Simulation summary

amorphous In-Ga-Zn oxide (In:Ga:Zn = 3:1:1), O vacancy holding one H (charge 0; as H on metal; the missing O was bonded to 3 In; nearest metals In at 2.0 Å, In at 2.1 Å, In at 2.1 Å, Ga at 3.5 Å and In at 3.8 Å) by HSE06 on r2SCAN geometries (remark: not checked against measurements; a learned potential made the glass; it may ionize in a larger cell; this form is never the stable one in HSE06) → In, Ga and H hyperfine-induced ESR width (SD of the full spectrum about its centre) 506.8 mT, standard deviation of the full EPR spectrum due to In, Ga and H hyperfine splittings excluding the largest-contributing nucleus 30.5 mT, spin delocalization (participation ratio, fraction of the ~170-atom cell) 0.029
amorphous Ga-Zn oxide (Ga:Zn = 2:1), O vacancy holding one H (charge 0; with one electron trapped on metals) by LAK on r2SCAN geometries (remark: not checked against measurements; a learned potential made the glass; such forms are almost never the stable ones; some sites may ionize in a larger cell) → standard deviation σ of the entire electron paramagnetic resonance spectrum due to indium, gallium and hydrogen hyperfine splittings, mean of 14 sites 91.9 mT, narrowest overall EPR linewidth (standard deviation) from In, Ga and H hyperfine interactions across 14 sites 42.3 mT, rms width of the whole ESR spectrum from In, Ga and H hyperfine splittings (largest of 14 sites) 156.1 mT, 1σ spread of ΔB_rms for the full ESR pattern from In, Ga and H hyperfine splittings (14 sites) 36.4 mT
amorphous InGaZnO4 of low density (4.75 g/cm³), O vacancy (charge +1; the missing O was bonded to 1 In, 1 Ga and 2 Zn; nearest metals Zn at 2.1 Å, Ga at 2.2 Å, In at 2.4 Å, Zn at 2.9 Å and Zn at 2.9 Å) by r²SCAN (remark: not checked against measurements; a learned potential made the glass; this form is never the stable one in HSE06) → In, Ga and H hyperfine-induced ESR width (SD of the full spectrum about its centre) 683.4 mT, standard deviation of the full EPR spectrum due to In, Ga and H hyperfine splittings excluding the largest-contributing nucleus 8.4 mT, spin delocalization (participation ratio, fraction of the ~170-atom cell) 0.025
non-crystalline In-Ga oxide of metal composition In:Ga = 2:1, O vacancy (charge +1; the missing O was bonded to 1 In and 2 Ga; nearest metals Ga at 1.8 Å, Ga at 2.1 Å, In at 2.3 Å, In at 3.1 Å and In at 3.5 Å) by HSE06 on r2SCAN geometries (remark: not checked against measurements; a learned potential made the glass; it may ionize in a larger cell; this form is never the stable one in HSE06) → In, Ga and H hyperfine-induced ESR width (SD of the full spectrum about its centre) 112.8 mT, standard deviation of the full EPR spectrum due to In, Ga and H hyperfine splittings excluding the largest-contributing nucleus 62.3 mT, spin delocalization (participation ratio, fraction of the ~180-atom cell) 0.042
amorphous 1:1:2 indium-gallium-zinc oxide, O vacancy (charge +1; the missing O was bonded to 1 In and 2 Ga; nearest metals Ga at 1.8 Å, In at 2.3 Å, Ga at 3.0 Å, Zn at 3.1 Å and Ga at 3.4 Å) by r²SCAN (remark: not checked against measurements; a learned potential made the glass; it may ionize in a larger cell; this form is never the stable one in HSE06) → In, Ga and H hyperfine-induced ESR width (SD of the full spectrum about its centre) 123.9 mT, standard deviation of the full EPR spectrum due to In, Ga and H hyperfine splittings excluding the largest-contributing nucleus 60.8 mT, spin delocalization (participation ratio, fraction of the ~160-atom cell) 0.069
amorphous 1:2:1 indium-gallium-zinc oxide, O vacancy (charge +1; the missing O was bonded to 1 In, 2 Ga and 1 Zn; nearest metals Ga at 1.8 Å, In at 2.4 Å, Ga at 2.4 Å, Zn at 2.4 Å and Ga at 3.5 Å) by HSE06 on r2SCAN geometries (remark: not checked against measurements; a learned potential made the glass; this form is never the stable one in HSE06) → In, Ga and H hyperfine-induced ESR width (SD of the full spectrum about its centre) 84.4 mT, standard deviation of the full EPR spectrum due to In, Ga and H hyperfine splittings excluding the largest-contributing nucleus 13.3 mT, spin delocalization (participation ratio, fraction of the ~170-atom cell) 0.029
amorphous 2:1:3 indium-gallium-zinc oxide, O vacancy holding one H (charge 0; as H on metal; the missing O was bonded to 2 In and 2 Zn; nearest metals Zn at 1.9 Å, In at 2.0 Å, Zn at 2.0 Å, In at 2.5 Å and In at 3.5 Å) by LAK on r2SCAN geometries (remark: not checked against measurements; a learned potential made the glass; it may ionize in a larger cell; this form is never the stable one in HSE06) → In, Ga and H hyperfine-induced ESR width (SD of the full spectrum about its centre) 550.8 mT, standard deviation of the full EPR spectrum due to In, Ga and H hyperfine splittings excluding the largest-contributing nucleus 14.6 mT, spin delocalization (participation ratio, fraction of the ~160-atom cell) 0.036
non-crystalline In-Zn oxide of metal composition In:Zn = 1:1, interstitial H (charge 0; as H on metal; nearest metals Zn at 1.7 Å, Zn at 1.8 Å, In at 3.0 Å, In at 3.1 Å and Zn at 3.2 Å) by r²SCAN (remark: not checked against measurements; a learned potential made the glass; the structure isn't a minimum in HSE06; this form is never the stable one in HSE06) → In, Ga and H hyperfine-induced ESR width (SD of the full spectrum about its centre) 14.9 mT, standard deviation of the full EPR spectrum due to In, Ga and H hyperfine splittings excluding the largest-contributing nucleus 8.4 mT, spin delocalization (participation ratio, fraction of the ~160-atom cell) 0.051
non-crystalline Ga-Zn oxide of metal composition Ga:Zn = 5:1, O vacancy holding one H (charge 0; as H on metal; the missing O was bonded to 2 Ga and 1 Zn; nearest metals Ga at 1.6 Å, Ga at 1.8 Å, Zn at 2.2 Å, Ga at 2.9 Å and Ga at 3.1 Å) by HSE06 on r2SCAN geometries (remark: not checked against measurements; a learned potential made the glass; it may ionize in a larger cell; this form is never the stable one in HSE06) → In, Ga and H hyperfine-induced ESR width (SD of the full spectrum about its centre) 125.0 mT, standard deviation of the full EPR spectrum due to In, Ga and H hyperfine splittings excluding the largest-contributing nucleus 9.9 mT, spin delocalization (participation ratio, fraction of the ~170-atom cell) 0.027
amorphous Ga-Zn oxide (Ga:Zn = 1:1), O vacancy holding one H (charge 0; with one electron trapped on metals) by r²SCAN (remark: not checked against measurements; a learned potential made the glass; such forms are almost never the stable ones; some sites may ionize in a larger cell) → standard deviation σ of the entire electron paramagnetic resonance spectrum due to indium, gallium and hydrogen hyperfine splittings, mean of 19 sites 71.2 mT, narrowest overall EPR linewidth (standard deviation) from In, Ga and H hyperfine interactions across 19 sites 2.5 mT, rms width of the whole ESR spectrum from In, Ga and H hyperfine splittings (largest of 19 sites) 145.2 mT, 1σ spread of ΔB_rms for the full ESR pattern from In, Ga and H hyperfine splittings (19 sites) 41.1 mT
amorphous In-Ga oxide (In:Ga = 3:1), O vacancy (charge +1; the missing O was bonded to 2 In and 1 Ga; nearest metals Ga at 2.0 Å, In at 2.3 Å, In at 2.4 Å, Ga at 2.9 Å and In at 3.5 Å) by r²SCAN (remark: not checked against measurements; a learned potential made the glass; it may ionize in a larger cell; this form is never the stable one in HSE06) → In, Ga and H hyperfine-induced ESR width (SD of the full spectrum about its centre) 85.7 mT, standard deviation of the full EPR spectrum due to In, Ga and H hyperfine splittings excluding the largest-contributing nucleus 70.0 mT, spin delocalization (participation ratio, fraction of the ~180-atom cell) 0.102
non-crystalline In-Ga oxide of metal composition In:Ga = 1:1, O vacancy (charge +1; the missing O was bonded to 1 In and 2 Ga; nearest metals Ga at 1.9 Å, Ga at 2.0 Å, In at 2.5 Å, In at 2.9 Å and Ga at 3.2 Å) by LAK on r2SCAN geometries (remark: not checked against measurements; a learned potential made the glass; it may ionize in a larger cell; this form is never the stable one in HSE06) → In, Ga and H hyperfine-induced ESR width (SD of the full spectrum about its centre) 58.8 mT, standard deviation of the full EPR spectrum due to In, Ga and H hyperfine splittings excluding the largest-contributing nucleus 22.4 mT, spin delocalization (participation ratio, fraction of the ~180-atom cell) 0.048
amorphous 1:3:6 indium-gallium-zinc oxide, O vacancy holding one H (charge 0; as H on metal; the missing O was bonded to 1 Ga and 3 Zn; nearest metals Ga at 1.8 Å, Zn at 2.0 Å, Zn at 2.0 Å, Zn at 2.6 Å and In at 3.3 Å) by LAK on r2SCAN geometries (remark: not checked against measurements; a learned potential made the glass; this form is never the stable one in HSE06) → In, Ga and H hyperfine-induced ESR width (SD of the full spectrum about its centre) 91.2 mT, standard deviation of the full EPR spectrum due to In, Ga and H hyperfine splittings excluding the largest-contributing nucleus 5.6 mT, spin delocalization (participation ratio, fraction of the ~150-atom cell) 0.042
amorphous In-Ga-Zn oxide (In:Ga:Zn = 2:3:1), O vacancy (charge +1; the missing O was bonded to 2 In and 1 Ga; nearest metals Ga at 1.6 Å, In at 2.5 Å, In at 2.6 Å, Zn at 2.9 Å and Ga at 2.9 Å) by HSE06 on r2SCAN geometries (remark: not checked against measurements; a learned potential made the glass; this form is never the stable one in HSE06) → In, Ga and H hyperfine-induced ESR width (SD of the full spectrum about its centre) 106.2 mT, standard deviation of the full EPR spectrum due to In, Ga and H hyperfine splittings excluding the largest-contributing nucleus 68.8 mT, spin delocalization (participation ratio, fraction of the ~170-atom cell) 0.036
amorphous 1:3:2 indium-gallium-zinc oxide, interstitial H (charge 0; as H on metal; nearest metals Zn at 1.6 Å, Ga at 2.5 Å, Zn at 2.8 Å, Ga at 3.0 Å and In at 3.2 Å) by LAK on r2SCAN geometries (remark: not checked against measurements; a learned potential made the glass; the structure isn't a minimum in HSE06; this form is never the stable one in HSE06) → In, Ga and H hyperfine-induced ESR width (SD of the full spectrum about its centre) 14.6 mT, standard deviation of the full EPR spectrum due to In, Ga and H hyperfine splittings excluding the largest-contributing nucleus 3.8 mT, spin delocalization (participation ratio, fraction of the ~170-atom cell) 0.041
non-crystalline In-Ga oxide of metal composition In:Ga = 1:2, O vacancy holding one H (charge 0; as H on metal; the missing O was bonded to 2 In and 1 Ga; nearest metals In at 1.8 Å, Ga at 1.9 Å, In at 2.4 Å, Ga at 3.2 Å and Ga at 3.3 Å) by r²SCAN (remark: not checked against measurements; a learned potential made the glass; it may ionize in a larger cell; this form is never the stable one in HSE06) → In, Ga and H hyperfine-induced ESR width (SD of the full spectrum about its centre) 162.1 mT, standard deviation of the full EPR spectrum due to In, Ga and H hyperfine splittings excluding the largest-contributing nucleus 120.0 mT, spin delocalization (participation ratio, fraction of the ~180-atom cell) 0.041
non-crystalline In-Zn oxide of metal composition In:Zn = 1:2, interstitial H (charge 0; as H on metal; nearest metals Zn at 1.8 Å, Zn at 1.8 Å, Zn at 1.9 Å, Zn at 2.8 Å and In at 3.2 Å) by LAK on r2SCAN geometries (remark: not checked against measurements; a learned potential made the glass; this form is never the stable one in HSE06) → In, Ga and H hyperfine-induced ESR width (SD of the full spectrum about its centre) 14.8 mT, standard deviation of the full EPR spectrum due to In, Ga and H hyperfine splittings excluding the largest-contributing nucleus 6.9 mT, spin delocalization (participation ratio, fraction of the ~160-atom cell) 0.063
amorphous 4:1:1 indium-gallium-zinc oxide, O vacancy holding one H (charge 0; as H on metal; the missing O was bonded to 3 In and 1 Ga; nearest metals In at 1.8 Å, In at 1.9 Å, In at 2.5 Å, In at 3.3 Å and In at 3.4 Å) by HSE06 on r2SCAN geometries (remark: not checked against measurements; a learned potential made the glass; it may ionize in a larger cell; this form is never the stable one in HSE06) → In, Ga and H hyperfine-induced ESR width (SD of the full spectrum about its centre) 258.3 mT, standard deviation of the full EPR spectrum due to In, Ga and H hyperfine splittings excluding the largest-contributing nucleus 176.1 mT, spin delocalization (participation ratio, fraction of the ~170-atom cell) 0.049
amorphous Ga-Zn oxide (Ga:Zn = 1:2), O vacancy (charge +1; the missing O was bonded to 1 Ga and 2 Zn; nearest metals Zn at 1.6 Å, Ga at 1.8 Å, Zn at 2.4 Å, Ga at 3.2 Å and Zn at 3.4 Å) by HSE06 on r2SCAN geometries (remark: not checked against measurements; a learned potential made the glass; this form is never the stable one in HSE06) → In, Ga and H hyperfine-induced ESR width (SD of the full spectrum about its centre) 56.5 mT, standard deviation of the full EPR spectrum due to In, Ga and H hyperfine splittings excluding the largest-contributing nucleus 1.0 mT, spin delocalization (participation ratio, fraction of the ~160-atom cell) 0.045
amorphous 1:4:1 indium-gallium-zinc oxide, interstitial H (charge 0; as H on metal; nearest metals Zn at 1.7 Å, Zn at 1.8 Å, Ga at 2.9 Å, Ga at 3.0 Å and In at 3.1 Å) by HSE06 on r2SCAN geometries (remark: not checked against measurements; a learned potential made the glass; the structure isn't a minimum in HSE06; this form is never the stable one in HSE06) → In, Ga and H hyperfine-induced ESR width (SD of the full spectrum about its centre) 16.1 mT, standard deviation of the full EPR spectrum due to In, Ga and H hyperfine splittings excluding the largest-contributing nucleus 4.6 mT, spin delocalization (participation ratio, fraction of the ~170-atom cell) 0.037
amorphous 2:1:1 indium-gallium-zinc oxide, O vacancy (charge +1; the missing O was bonded to 1 In and 2 Ga; nearest metals Ga at 1.8 Å, In at 2.0 Å, Ga at 2.2 Å, Zn at 3.4 Å and In at 3.6 Å) by HSE06 on r2SCAN geometries (remark: not checked against measurements; a learned potential made the glass; this form is never the stable one in HSE06) → In, Ga and H hyperfine-induced ESR width (SD of the full spectrum about its centre) 112.8 mT, standard deviation of the full EPR spectrum due to In, Ga and H hyperfine splittings excluding the largest-contributing nucleus 71.9 mT, spin delocalization (participation ratio, fraction of the ~170-atom cell) 0.039
non-crystalline In-Ga oxide of metal composition In:Ga = 1:5, O vacancy holding one H (charge 0; as H on metal; the missing O was bonded to 3 Ga; nearest metals Ga at 1.8 Å, Ga at 1.9 Å, Ga at 2.2 Å, Ga at 3.3 Å and In at 3.9 Å) by LAK on r2SCAN geometries (remark: not checked against measurements; a learned potential made the glass; the structure isn't a minimum in HSE06; this form is never the stable one in HSE06) → In, Ga and H hyperfine-induced ESR width (SD of the full spectrum about its centre) 571.0 mT, standard deviation of the full EPR spectrum due to In, Ga and H hyperfine splittings excluding the largest-contributing nucleus 12.2 mT, spin delocalization (participation ratio, fraction of the ~180-atom cell) 0.030
non-crystalline In-Zn oxide of metal composition In:Zn = 1:3, interstitial H (charge 0; as H on metal; nearest metals Zn at 1.6 Å, Zn at 1.7 Å, Zn at 2.8 Å, In at 2.9 Å and Zn at 3.4 Å) by HSE06 on r2SCAN geometries (remark: not checked against measurements; a learned potential made the glass; the structure isn't a minimum in HSE06; this form is never the stable one in HSE06) → In, Ga and H hyperfine-induced ESR width (SD of the full spectrum about its centre) 11.1 mT, standard deviation of the full EPR spectrum due to In, Ga and H hyperfine splittings excluding the largest-contributing nucleus 8.1 mT, spin delocalization (participation ratio, fraction of the ~150-atom cell) 0.062